DFT results

α-cristobalite SiO₂(101) surface with 4.9 single silanols/nm², etch step (*O)SiF3 + HF(g) + H2O(g) → *OH + H2O(g) + SiF4(g) (HF breaking the last Si-O back bond, with H2O as the proton's relay), 1.63 nm² cell / r2SCAN+rVV10 (remark: the saddle covers only a later part of the step; the saddle covers only part of the step) / Δμ_z per cell (TS − initial surface, z pointing out of the surface) -0.24 e Å
Si(100)-(2×1), with one H on each dimer atom, etch step (*Si)2(*SiH)CH + H(g) → (*Si)(*SiH)CH2 + *Si• (H• breaking the C-Si back bond, from the C side; C in place of the reacting Si atom), 1.18 nm² cell / r2SCAN+rVV10 / Δμ per cell along the outward normal (final minus initial surface, any gaseous product removed) 0.01 e Å